Calculated properties

[LAK on r²SCAN geometries] amorphous InGaZnO4 (cooled at 270 K/ps), O atom (bonded to 2 In and 1 Ga; 3.50 Å from the defect) at interstitial H (charge -1; as a hydroxyl; nearest metals Zn at 2.5 Å, In at 2.7 Å, Ga at 2.9 Å, In at 3.0 Å and In at 3.0 Å) (remark: such values missed their lab check; a learned potential made the glass; it may ionize in a larger cell; metals trap two of the electrons, and in HSE06 such forms are almost never as stable as charge +1): ¹⁷O quadrupole coupling constant (C_Q) = 2.42 MHz
[HSE06 ΔSCF on r²SCAN+rVV10 geometries] α-cristobalite SiO2(101) with 4.9 single silanols per nm², N atom (in C4H12NO3Si; bonded to 2 C and Si; accepting an H bond from O) of the adsorbed product of the step O-SiMe2(NMe2)* + O3 → O-SiMe(NMe2)(CH2-OOOH)* (earlier: SiMe2(NMe2)2 binds at O-H and loses NMe2 as HNMe2), coverage 0.61 per nm² (remark: not checked against measurements; the product may have lower forms): change in N 1s binding energy from that of N bonded to one Si and 2 C in bis(dimethylamino)dimethylsilane vapour = 0.88 eV
[r²SCAN] zirconium diboride (ZrB₂) [P6/mmm, No. 191], W interstitial migration (remark: not checked against measurements): energy of the true interstitial relative to the lowest-energy configuration, in which it occupies a host site = 0.25 eV
[r²SCAN + Boltzmann transport with a constant mean free path] TaTe4 [P4/mcc], r2SCAN structure (remark: this method missed its lab check; without dispersion, so weakly bound layers or chains may lie too far apart; so anisotropic that a polycrystal's value can lie far from the mean): nH(295 K) from the magnitude of the mean Hall coefficient = 0.460 ×10²² cm⁻³, μH/λ at 295 K (mean free path λ in nm) = 3.24 cm²/(V s)
[PBEsol ΔSCF on r²SCAN+rVV10 geometries] pristine Cu(111), C atom (in C3H7Cl2Si; bonded to 2 H and 2 C) of reacted Si(nPr)Cl3 (split into C3H7Cl2Si (on Cu) and Cl (on Cu)), surface coverage 1.14 nm⁻² (remark: its lab check passed, but had no case like this; other products may be lower): C 1s core-level binding energy relative to EF (calibrated against one experimental peak) = 284.31 eV
[PBEsol on r²SCAN+rVV10 geometries] B1 MgO with 4 substitutional Be on the Mg sublattice per 16-formula-unit supercell, one quasi-random cell, (001) film clamped to the lattice of NbN, space group P1, pseudocubic axes a ≤ b (remark: this method missed its lab check; the rock-salt cell is far from its ideal form): high-frequency dielectric constant along a = 3.18, ε∞ along b = 3.20, high-frequency dielectric constant along c = 3.11
[LAK on r²SCAN geometries] amorphous In-Ga-Zn-O (In:Ga:Zn = 5:1:3), In atom (bonded to 6 O at 2.16 to 2.40 Å), pristine, quenched model 1 (remark: such values missed their lab check, which had only other elements; a learned potential made the glass): C_Q (e²qQ/h) of ¹¹⁵In = 156 MHz
[ωB97M-V//r²SCAN+rVV10] MoO₂Cl₂* on rutile SnO₂(110) fluorinated with 4.7 on-top and 4.7 bridging F per nm², coverage 0.78 per nm², reacted: MoO2FCl2 (with F from the surface, on F and Sn) (remark: not checked against measurements; depends on the slab's thickness; other products may be lower): E_ads for reactive adsorption from the gas phase (negative if exothermic) = -0.72 eV